Computed values

At the r2SCAN+rVV10 level, Li1 Na2 S4 Sb1 in P4̄2m shows a CBM effective mass of 0.76 m_0.
According to HSE06, Ba2 N6 Ta1 V1 in Amm2 has a CBM effective mass of 0.73 m_0.